Calculated properties

WC gives PbCd₃Se₂Te₂ (space group Pmm2) a computed band gap of 0.75 eV.

HISS gives Sc₂InSe (space group R3̄m) an electronic density of states near the Fermi level (within about 0.2 eV) of 0.421 states/eV per atom and a ⟨vF⟩ of 5.265 10⁵ m/s.

DFT-r2SCAN gives SrSn2Ge2 (space group P-3m1) a lattice parameter a of 4.818 Å, a lattice parameter c of 6.994 Å, a crystallographic density Dx of 5.554 g/cm^3, a mean nearest-neighbor separation of 2.850 Å and a minimum distance between any two atoms of 2.735 Å.

SCAN+rVV10 gives Sc₂MoO₆ (space group P4₂/mnm) a computed minimum direct energy gap of 2.185 eV.